In2GaN3 (space group Cmc21), (100) surface, 15.6 Å film by DFT (PBEsol) -> ionization potential (IP) 5.28 eV
GeS₂ (space group Ibam), neutral S on the Ge site, biaxially strained by -2.4% in the (001) plane, cell of 36 atoms by PBE0@PBE -> calculated widest band gap in the vicinity of the Fermi level 2.263 eV, calculated highest occupied to lowest unoccupied eigenvalue gap 2.263 eV [observed: undoped GeS2 (amorphous, glass): optical gap = 3.2 eV (approximate)]
Ag₃Sn (space group Pmmn), (100) slab, 7.1 Å thin film by DFT-LDA -> surface energy σ 0.89 J/m2
ordered Hf₀.₅Ti₀.₅Si, film with its surfaces parallel to the (100) planes, about 7 Å thick, orientation given in the ordered crystal's axes, with zirconium in place of the outermost titanium by revPBE -> electron affinity (EA) 3.07 eV
Ti₃InO₆ (space group R3) by HSE06 hybrid DFT -> calculated bandgap 0.00 eV
ordered InP₀.₅Sb₀.₅ (space group R3m) by DFT (PBE) -> average volume per atom 31.3 A^3/atom
ordered Hf₀.₅Zr₀.₅N (space group P4/mmm), O-for-N substitution (next to 2 Hf and 4 Zr), doped at 1 in 16, biaxially strained by +1% in the (001) plane by r2SCAN meta-GGA (remark: doubtful: it includes the strain energy of another functional's geometry) -> substitution energy E_sub -1.28 eV
ordered Al₀.₅In₀.₂₅Ga₀.₂₅Te₀.₇₅Se₀.₂₅ (space group Immm), (010) slab, 11.7 Å thin film by r2SCAN meta-GGA -> calculated bandgap 0.00 eV
CsInO2 (space group P63/mmc) by DFT (PBEsol) -> average volume per atom 16.7 A^3/atom
RbCd₄As₃ (space group P4/mmm) by DFT (PBE) -> enthalpy of formation -0.24 eV per atom
sphalerite (ZnS), neutral Cu interstitial, periodic cell with 32 atoms by DFT (PBE) -> calculated widest band gap in the vicinity of the Fermi level 1.717 eV, calculated highest occupied to lowest unoccupied eigenvalue gap 0.000 eV [observed: undoped ZnS (zincblende, F-43m): band gap = 3.68 eV (300 K)]
ordered Ga₀.₆Al₀.₄As₀.₂Sb₀.₈ (space group Cm), (010) slab, 4.3 Å thin film by DFT (PBEsol) -> average nearest-neighbor distance ⟨dNN⟩ 2.535 angstrom, geometric slab thickness excluding atomic radii 2.977 angstrom, min. internuclear distance 2.409 angstrom
ordered Hf₀.₅Ti₀.₅C (space group R3̄m), (101̄0) slab, 3.7 Å thin film by r2SCAN meta-GGA -> electron affinity (EA) 3.36 eV
NbMo₃S₄Se₄ (space group Pm), Sb-for-Se substitution (site 1 of 4), Sb doping level: 12.5% by r²SCAN+D3(BJ) -> cell length a 5.675 angstrom, b 3.231 angstrom, lattice parameter c 12.97 angstrom, mean distance between the dopant and its 3 nearest neighbours 2.858 angstrom, ΔV_atom/V_atom 1.427 %
HfVSi (space group P4/nmm) by r2SCAN meta-GGA -> enthalpy of formation -0.78 eV per atom
In₂GaP₃ (space group I4̄m2), (100) slab, 6.1 Å thin film by DFT (PBEsol) -> electron affinity (EA) 4.82 eV
L12 Ni₃Fe, (111) slab, 8.0 Å thin film by DFT-LDA -> E_vac − EF 5.46 eV
NbSSe, 2D sheet by r2SCAN meta-GGA (remark: doubtful) -> E_vac − EF 5.94 eV
AuCu2Sn (space group Ama2), (100) surface, 4.4 Å film by DFT (PBE) -> E_vac − EF 4.49 eV
ZrTaO4 (space group I41md) by SevenNet-0 (machine-learned potential) -> enthalpy of formation -2.97 eV per atom
BaTeO₃ (space group P2₁/m), (001) slab, 6.8 Å thin film by DFT-LDA (remark: doubtful: it includes the strain energy of another functional's geometry) -> surface energy σ 0.28 J/m2
WZrS3Se (space group P3m1), neutral Zr-on-W antisite, 24-atom cell by r²SCAN+D3(BJ) -> mean radial shift ⟨Δr⟩ of the defect's first neighbours (negative if inward) 0.085 angstrom, maximum change in position of a host atom 0.142 angstrom
CuPt-ordered Ga₀.₅Al₀.₅As, neutral missing As atom (next to 1 Al and 3 Ga), periodic cell with 64 atoms by HSE06@PBE (remark: doubtful: the moment doesn't fit the electron count, so bands are partly filled on this k-mesh) -> total spin magnetic moment of the cell 0.864 μB, largest local magnetic moment (spin contribution) 0.056 μB
ordered Ca₃Sn₀.₅Ge₀.₅O (space group Fm3̄m) by TPSS -> calculated bandgap 0.00 eV